Calculated properties

In5PdY3 (No. 189), uniaxial strain ∥ [1-100]: +1.5% / r²SCAN+SOC / theoretical bandgap 0.0 eV